Calculations on Ga_Al in alpha-aluminum trifluoride (1 of 8 replaced) with PBE+D3 (remark: doubtful: it includes the strain energy of another functional's geometry) yield a ΔE_sub of 3.9 eV.